{"compound": "trigonal magnesium cadmium sulfide (MgCd2S3)", "space_group": "#164", "system": "ε_biax = -1.5% in the (0001) plane", "method": "r²SCAN", "wavenumber of the lowest-lying optical phonon at the Brillouin zone centre (negative if imaginary) [cm-1]": 79.58, "κ_l,avg (300 K) [W/m·K]": 2.658, "κ_lat ⊥ c at 300 K [W/m·K]": 2.753, "c-axis κ_lat at 300 K [W/m·K]": 2.468, "isotropic average of the lattice thermal conductivity tensor at 300 K in the absence of isotopic disorder [W/m·K]": 2.673}
{"compound": "rhombohedral yttrium tin nitride (YSnN2)", "space_group": "#166", "method": "HSE06", "wavenumber of the lowest-lying optical phonon at the Brillouin zone centre (negative if imaginary) [cm-1]": 27.11}